Ga1 Se3 Th1 (R-3) by G0W0 with spin-orbit coupling → computed band gap 2.05 eV